PBEsol on HSE06 geometries run on 4H-CSi, substitutional magnesium on the silicon site complexed with substitutional aluminum on the silicon site, 4H polytype, charge -1, spin 1, on the hexagonal site of Si and the quasi-cubic site of Si, about Cs symmetry, nucleus: C with 3 Si at 1.85 to 1.86 Å and 1 Al at 1.99 Å, 3.01 Å from the atom with the most spin finished: ¹³C isotropic hyperfine parameter a_iso = 7.12 MHz, ¹³C anisotropic hyperfine parameter b (A∥ = a + 2b) = 3.93 MHz, atomic spin population (Voronoi partitioning) = 0.079 electrons